DFT results

H2S on rutile-phase SnO2(110) bearing 4.7 singly coordinated OH and 4.7 bridging OH per nm², coverage 0.78 per nm², intact / r2SCAN+rVV10 / substrate deformation energy E_def,sub 0.09 eV / adsorbate contribution to the deformation energy 0.00 eV / interaction energy between the distorted adsorbate and distorted surface -0.46 eV / E_c^nl contribution to E_ads -0.14 eV / change in zero-point vibrational energy on adsorption 0.06 eV / highest harmonic ν̃ of the adsorbate 2674 cm^-1
Mo(110) with one threefold-site O atom per two top-layer Mo atoms (2×1 periodicity), Ta atom (bonded to 5 Cl, and to O of the surface) of intact adsorbed TaCl5, coverage 0.89 per nm² / r2SCAN on r2SCAN+rVV10 geometries (remark: at best metastable, as a reacted form is lower) / atoms-in-molecules (AIM) charge on Ta in the ground state 2.52 e / Bader charge on Ta in the core-hole state, including the charge of the hole 2.03 e / Bader electrons gained by the adsorbate upon core-hole creation (overestimates the charge transfer) 1.22
nitrogen-on-oxygen substitutional defect in amorphous indium-gallium-zinc oxide (In:Ga:Zn molar ratio of 1:1:2), at an O site originally bonded to Zn at 1.92 Å, Zn at 1.95 Å, In at 2.11 Å, Fermi level at the conduction band minimum, against ½N2 and ½O2 / DD-PBE0 (remark: a learned potential made the glass; not checked against measurements, and a related check on crystals missed; one site in one model; includes a lasting rearrangement of the glass) / ΔE_f (charge +1) 5.30 eV
cyclo-[CCHCHCHCH] on Al-terminated RuAl(100) / r2SCAN+rVV10//rev-vdW-DF2 (remark: the same calculation in rev-vdW-DF2 missed its lab check) / energy of formation from CH4(g) and H2(g) 6.23 eV
N2 on clean TiN(100), coverage 0.86 per nm², intact / r2SCAN+rVV10 (remark: this method missed its lab check; the program warned about an electronic state) / E_ad (negative values indicate attraction to the surface) -0.54 eV
an isolated pair of neutral Br and Au atoms, lowest electronic state found, classical scattering by the repulsive part of the potential, by centre-of-mass energy / scalar-relativistic PBE0 (remark: not checked against measurements) / transport cross section at 100 eV 4.92 Å² / transport cross section at 300 eV 3.25 Å² / transport cross section at 1000 eV 1.87 Å² / transport cross section at 3000 eV 1.03 Å²
amorphous Al2O3 with 7.2 OH per nm², reaction O-H* + MoF6 → O-MoF5* + HF at a full inhibitor layer of bis(dimethylamino)dimethylsilane (bound by SiMe2(NMe2)2 + H* → SiC4H12N* + C2H7N; 1.8 per nm²), less one molecule per cell,, 1.11 nm² cell, gas at 10 Pa / transition-state theory on r2SCAN+rVV10 (remark: not checked against measurements; one patch of a glass that a learned potential made; the slab has a lower form; with estimated vibrations) / log10(r_net / s⁻¹) per site at 250 °C, competing reactions neglected 4.2 / log10(r_net / s⁻¹) per site at 400 °C, competing reactions neglected 4.0 / log10(r_net / s⁻¹) per site at 550 °C, competing reactions neglected 3.5
Ba5Pb3 (I4/mcm), r2SCAN structure / LAK + Boltzmann transport with a constant mean free path (remark: the same calculation in r2SCAN missed its lab check; the structure isn't fully relaxed; so anisotropic that a polycrystal's value can lie far from the mean) / low-field Hall coefficient R_0 for H ∥ a at T = 295 K -78.0 ×10⁻¹⁰ m³/C / 295 K low-field ordinary Hall coefficient (B along c, electrons negative, holes positive) 78.6 ×10⁻¹⁰ m³/C / orientationally averaged weak-field ordinary Hall coefficient at 295 K -25.8 ×10⁻¹⁰ m³/C